Calculated properties

Calculations on the C-Nb pair (CO–NbZr) in monoclinic zirconium oxide (charge 0, spin 1/2, on the O site with 4 Zr at a mean 2.21 Å, about C1 symmetry, nucleus: Zr with 6 O at 2.04 to 2.32 Å and 1 C at 2.27 Å, 2.27 Å from the atom with the most spin) with HSE06 (remark: hardly checked against measurements for such a metal; this charge is never the stable one; the isotropic part lacks core polarization) yield an axial hyperfine parameter b of ⁹¹Zr (defined by A∥ = a + 2b) of -5.34 MHz.